Computed values

Crystal & Symmetry & Case & Method & Result & lab value \\
\hline
Mo2N & Fd-3m & double counting: following, bands: r2scan, kelvin: 600 & r2SCAN+DMFT at 600 K, paramagnetic & paramagnet's gap by DMFT 0.0 eV; mass enhancement by DMFT 1.10; electronic heat capacity coefficient γ by DMFT, per formula unit 4.3 mJ/(mol K²); paramagnet's largest lasting local moment along one axis by DMFT 0.09 μB; largest instantaneous local moment along one axis by DMFT 1.72 μB & Mo2N (phase not stated): band gap = 0 eV (a metal, no gap) \\
Ag2ZrTiN2S2 & Pm & - & r2SCANh & net moment 0.00 μB/atom & - \\